According to HSE, Ge(Al)-C(N) in 2H-aluminum nitride (charge -1, spin 1/2, about Cs symmetry, nucleus: Al with 4 N at 1.85 to 1.91 Å, 3.16 Å from the atom with the most spin, mean of 2 alike) (remark: this charge is never the stable one; rough, as it's sensitive to the k-mesh; the isotropic part lacks core polarization) has an a_iso(²⁷Al) of 10.1 MHz and an axial part b of the aluminum-27 hyperfine interaction (A∥ = A_iso + 2b) of 1.18 MHz.